DFT results

RPBE run on Ti in place of Si at the coincidence-lattice heterointerface of C54 TiSi2(001) and N-terminated wurtzite AlN(000-1), 1 antisite/0.79 nm², supercell matching 4:9 surface cells, rotation θ = 0.1°, ε(AlN) = 2.5%, 1.9%, with a < b < c (remark: not checked against measurements; an idealized interface, with no sites tried inside the AlN) finished: E_seg at the most stable segregation site, relative to a substitutional site in bulk TiSi2 (negative if bound) = -2.18 eV